First-principles data

Q: What does r2SCAN give for tetragonal LaRhIrGa2 [I-4m2, tetragonal]?
A: The plasma frequency is 4.39 eV, the rms Fermi velocity is 5.69 ×10⁵ m/s, the resistivity times mean free path is 15.7 ×10⁻¹⁶ Ω m², the lowest plasma frequency is 3.43 eV, the highest plasma frequency is 5.85 eV and the resistivity times mean free path along best axis is 9.38 ×10⁻¹⁶ Ω m².

Task: estimate the r2SCAN result for cubic NbWFe4 [F-43m, cubic].
Answer: plasma frequency 3.49 eV, rms Fermi velocity 3.18 ×10⁵ m/s, resistivity times mean free path 13.5 ×10⁻¹⁶ Ω m² and spin polarisation of current -22 %